Calculated properties

* Rb2KMnO4 [Imm2, No. 44]: r²SCAN+U hole mass along the a-axis 2.6 m_e, hole effective mass along [010] 4.9 m_e, hole effective mass along [001] 7.6 m_e